compound	system	functional	remark	A_iso(⁶⁹Ga) [MHz]	⁶⁹Ga anisotropic hyperfine parameter b (A∥ = a + 2b) [MHz]
hexagonal gallium nitride	nearest-neighbor N_i–Si_Ga pair, charge +1, spin 1/2, about Cs symmetry, nucleus: Ga with 4 N at 1.96 Å, 2.9 Å from the atom with the most spin	HSE06	the isotropic part lacks core polarization	-10.8	0.78